Computed values

F₂SnSr₃ (Cmcm), at 1 GPa by DFT-HSE06 => calculated smallest direct gap 1.514 eV, median optical transition energy 2.690 eV
OS₂Sc₂ (P4/nmm) by DFT-HSE06 => calculated smallest direct gap 0.704 eV